Calculated properties

When PtGa2SiS6 (P2_1/c, monoclinic) is calculated with r2SCAN+rVV10, the magnetic moment is 0.00 μB per atom. We ran r2SCAN on Co3Ni24Ge5 (Pm-3m, cubic) and found that its magnetic moment is 0.49 μB per atom. We ran r2SCAN on Y3Fe7Os2 (R-3m, rhombohedral) and found that its magnetic moment is 0.00 μB per atom. We ran r2SCAN on PbSnMoO6 (P3) and found that its magnetic moment is 0.00 μB per atom. When CoZnB (Pnma, orthorhombic) is calculated with r2SCAN, the magnetic moment is 0.00 μB per atom. We ran r2SCAN on TaWMn4AlSn (R3m) and found that its magnetic moment is 1.32 μB per atom. When Ge3WN4 (C2/c, monoclinic) is calculated with r2SCAN, the magnetic moment is 0.00 μB per atom. When NiInGe (P21/m) is calculated with r2SCAN, the magnetic moment is 0.00 μB per atom. When BiAuHfTe4 (Cc, monoclinic) is calculated with r2SCAN+rVV10, the magnetic moment is 0.00 μB per atom. We ran r2SCAN on PtGa (P6_3/mmc, hexagonal) and found that its magnetic moment is 0.00 μB per atom. When La4MgTi3O12 (P-1, triclinic) is calculated with r2SCAN+U (remark: the magnetic order is undecided), the magnetic moment is 0.10 μB per atom. We ran r2SCAN+rVV10 on BiSnTe3 (P-31m, trigonal) and found that its magnetic moment is 0.00 μB per atom. We ran r2SCAN on NiCu3 (Pm-3m, cubic) and found that its magnetic moment is 0.00 μB per atom. We ran r2SCAN on Co5Pd3 (P4/mmm, tetragonal) and found that its magnetic moment is 1.34 μB per atom. We ran rev-vdW-DF2 on (CH3F)2(Cl2) (P2_1/c, monoclinic) and found that its magnetic moment is 0.00 μB per atom. When TiTa3C (P21/m) is calculated with PBEsol, the magnetic moment is 0.00 μB per atom. We ran r2SCAN+rVV10 on LaCr3As3 (C2/c) and found that its magnetic moment is 0.00 μB per atom. When Ge2Si (Imma, orthorhombic) is calculated with r2SCAN, the magnetic moment is 0.00 μB per atom. When Cu2FeAlTe4 (P-4m2) is calculated with r2SCAN+rVV10, the magnetic moment is 0.00 μB per atom. When BaSrCa2Si2 (Pmc2_1, orthorhombic) is calculated with r2SCAN, the magnetic moment is 0.00 μB per atom. When YFeAsO6 (Pna2_1, orthorhombic) is calculated with r2SCAN+U+rVV10, the magnetic moment is 0.00 μB per atom. When K5In7 (P4/mmm) is calculated with r2SCAN (remark: the magnetic order is undecided), the magnetic moment is 0.07 μB per atom. We ran r2SCAN on BaFe2P4 (I4/mmm) (remark: the magnetic order is undecided) and found that its magnetic moment is 0.00 μB per atom. We ran r2SCAN+U on RuV2O6 (P-1, triclinic) and found that its magnetic moment is 0.21 μB per atom. When CuCrTiO4 (P-1, triclinic) is calculated with r2SCAN+U (remark: the magnetic order is undecided), the magnetic moment is 0.00 μB per atom. We ran r2SCAN on TbZrVO6 (P-1, triclinic) (remark: 4f moments left out) and found that its magnetic moment is 0.00 μB per atom. When CuMg4V2O10 (P1, triclinic) is calculated with HSE06, the magnetic moment is 0.00 μB per atom. When Rh2Si3Bi (Pm, monoclinic) is calculated with r2SCAN, the magnetic moment is 0.00 μB per atom. When VPt2Sb3 (R-3, rhombohedral) is calculated with r2SCAN+rVV10 (remark: the magnetic order is undecided), the magnetic moment is 0.53 μB per atom. When troilite (FeS) (P-62c, hexagonal) is calculated with r2SCAN (remark: the magnetic order is undecided), the magnetic moment is 0.00 μB per atom. We ran r2SCAN on FePtGe2 (Pmc2_1, orthorhombic) and found that its magnetic moment is 0.00 μB per atom. When CaTiVCoCu (Imma, orthorhombic) is calculated with r2SCAN (remark: the magnetic order is undecided), the magnetic moment is 0.00 μB per atom.